formula  space group  system  functional  result  expt.
zinc-blende BeSe  F-43m  -  DFT-PBEsol  elastic modulus C44 66.91 GPa; Hill-averaged Poisson ratio 0.224; longitudinal acoustic velocity (polycrystalline average) 5.911 km s⁻¹; transverse elastic wave velocity in the polycrystal 3.524 km s⁻¹; θ_D^el 452.4 K  -
Al2NP  R3m  -  DFT-PBEsol  elastic modulus C44 48.50 GPa; Hill-averaged Poisson ratio 0.294; empirical-model Hv 8.129 GPa; longitudinal acoustic velocity (polycrystalline average) 8.198 km s⁻¹; transverse elastic wave velocity in the polycrystal 4.427 km s⁻¹; θ_D^el 597.1 K  -
Ca3Bi2  P-3m1  -  PET-OMAD-S (machine-learned potential)  elastic modulus C44 20.89 GPa; Hill-averaged Poisson ratio 0.317; longitudinal acoustic velocity (polycrystalline average) 3.059 km s⁻¹; transverse elastic wave velocity in the polycrystal 1.585 km s⁻¹; θ_D^el 163.4 K  -
NiCuAl2  P4/mmm, #123  -  PET-OMat-S (machine-learned potential)  elastic modulus C44 103.0 GPa; Hill-averaged Poisson ratio 0.321; longitudinal acoustic velocity (polycrystalline average) 6.054 km s⁻¹; transverse elastic wave velocity in the polycrystal 3.108 km s⁻¹; θ_D^el 446.2 K  -
TaSiC2  P-4m2, #115  -  MACE-MPA-0 (machine-learned potential)  elastic modulus C44 23.46 GPa; Hill-averaged Poisson ratio 0.380; longitudinal acoustic velocity (polycrystalline average) 5.097 km s⁻¹; transverse elastic wave velocity in the polycrystal 2.244 km s⁻¹; θ_D^el 328.5 K  -
defect chalcopyrite cadmium thiogallate  -  at 3 GPa  PET-OMAD-S (machine-learned potential)  elastic modulus C44 37.03 GPa; Hill-averaged Poisson ratio 0.304; longitudinal acoustic velocity (polycrystalline average) 4.399 km s⁻¹; transverse elastic wave velocity in the polycrystal 2.335 km s⁻¹; θ_D^el 282.6 K  CdGa2S4 (phase not stated) at ambient pressure: Debye temperature = 373 K (80 K, calorimetric, effective value from heat capacity at the stated temperature)
γ-vanadium dihydride  -  -  DFT-PBEsol  elastic modulus C44 100.6 GPa; Hill-averaged Poisson ratio 0.284; longitudinal acoustic velocity (polycrystalline average) 8.094 km s⁻¹; transverse elastic wave velocity in the polycrystal 4.445 km s⁻¹; θ_D^el 810.8 K  -
TiTaAl2  I4/mmm, #139  -  PET-OMat-S (machine-learned potential)  elastic modulus C44 125.0 GPa; Hill-averaged Poisson ratio 0.279  -
TiAl (titanium aluminide)  I41/amd, #141  -  PET-OMAD-S (machine-learned potential)  elastic modulus C44 54.96 GPa; Hill-averaged Poisson ratio 0.321  TiAl (γ, P4/mmm): Poisson's ratio = 0.238
YScInN3  P3m1, #156  -  PET-OMAD-S (machine-learned potential)  elastic modulus C44 80.83 GPa; Hill-averaged Poisson ratio 0.266; longitudinal acoustic velocity (polycrystalline average) 6.954 km s⁻¹; transverse elastic wave velocity in the polycrystal 3.927 km s⁻¹; θ_D^el 558.4 K  -
Ag2CuAl  I-4m2  -  PET-MAD-S 1.6 (machine-learned potential)  elastic modulus C44 48.43 GPa; Hill-averaged Poisson ratio 0.399  -
hexagonal silver(I) oxide  P-3m1, #164  -  PET-OMAD-S (machine-learned potential)  elastic modulus C44 47.50 GPa; Hill-averaged Poisson ratio 0.381; longitudinal acoustic velocity (polycrystalline average) 4.202 km s⁻¹; transverse elastic wave velocity in the polycrystal 1.846 km s⁻¹; θ_D^el 259.4 K  Ag2O (Pn-3m): Debye temperature = 90 K